First-principles data

Compound & Symmetry & experiment & Method & Result \\
\hline
HoGaO₃ & No. 62 & - & r2SCAN meta-GGA & density 8.62 g/cc; formation energy ΔEcp relative to the most competing phases 27 meV per atom \\
CaPt₃O₆ & No. 71 & - & r2SCAN meta-GGA & density 10.34 g/cc; formation energy ΔEcp relative to the most competing phases 121 meV per atom; cohesive energy per atom 4.74 eV/atom \\
NaInSn & P63mc & - & r2SCAN meta-GGA & density 5.29 g/cc; cohesive energy per atom 2.53 eV/atom; DOS(EF) 0.07 per eV per atom \\
Co₂PtAl₃ & No. 164 & - & r2SCAN meta-GGA & density 8.65 g/cc; formation energy ΔEcp relative to the most competing phases 10 meV per atom; cohesive energy per atom 5.04 eV/atom; DOS(EF) 0.22 per eV per atom \\
W12Si23Bi4As & I4/mmm & - & r2SCAN meta-GGA & density 10.02 g/cc; formation energy ΔEcp relative to the most competing phases 22 meV per atom; cohesive energy per atom 5.62 eV/atom; DOS(EF) 0.16 per eV per atom \\
ErFe2Ge2C & P4/mmm & - & r2SCAN meta-GGA & density 8.59 g/cc; formation energy ΔEcp relative to the most competing phases 175 meV per atom; DOS(EF) 0.34 per eV per atom \\
GdAu3O6 & P-1 & - & r2SCAN meta-GGA & density 10.20 g/cc; formation energy ΔEcp relative to the most competing phases 16 meV per atom; cohesive energy per atom 4.23 eV/atom \\
Mg₃Ti₄N₇ & No. 146 & - & r2SCAN meta-GGA & density 4.46 g/cc; formation energy ΔEcp relative to the most competing phases 13 meV per atom; cohesive energy per atom 5.71 eV/atom; DOS(EF) 0.16 per eV per atom \\
CsAgGe2Cl6 & Pa-3 & - & r2SCAN meta-GGA & density 3.25 g/cc; formation energy ΔEcp relative to the most competing phases 23 meV per atom; cohesive energy per atom 3.07 eV/atom \\
GeTe & No. 36 & GeTe (R3m): density = 6.14 g/cm³ & r2SCAN+D4 & density 4.88 g/cc; formation energy ΔEcp relative to the most competing phases 134 meV per atom \\
Al₂Zr₅N₇ & No. 156 & - & r2SCAN meta-GGA & density 6.13 g/cc; cohesive energy per atom 6.67 eV/atom; DOS(EF) 0.246 per eV per atom \\
La₃Co₂Ge₂H₃O & No. 44 & - & r2SCAN meta-GGA & density 6.44 g/cc; cohesive energy per atom 4.63 eV/atom; DOS(EF) 0.368 per eV per atom \\